Calculated properties

r²SCAN+rVV10 gives the band of the bend of GeH bonded to two Ge and two Si (2 modes per cell) at the reacting site after the step GeH3* → GeH* + H2(g) (at two bonded surface atoms (Ge-GeH3 and Ge-H)) on H-terminated Si(110) (apart from the reaction site) (1.3 nm² supercell) (remark: the product may have lower forms) an intensity-weighted average harmonic wavenumber of 572 1/cm and a harmonic wavenumber ν̃ of the deuterated analogue (D instead of H) of 411 1/cm.